Computed values

At the rev-vdW-DF2 level, the band of the Si-O stretch of OH bonded to Si (mixed with the bend of OH bonded to Si; motion of the slab's own bonds; the lower in wavenumber of 2 such; one mode per cell) at the reacting site after the step Hf-O-H* + ZrCl4 → Hf-O-ZrCl3* + HCl (earlier: HfCl4 binds at O-H and loses Cl as HCl, then H2O replaces the grafted group's Cl with OH, releasing HCl (three times)) on α-cristobalite SiO2(101) slab bearing 4.9 single silanols (≡Si-OH) per square nanometer of surface (1.6 nm² surface cell) (remark: not checked against measurements; the product may have lower forms) shows an infrared intensity (per cell, field normal to the surface) of 0.2 km/mol.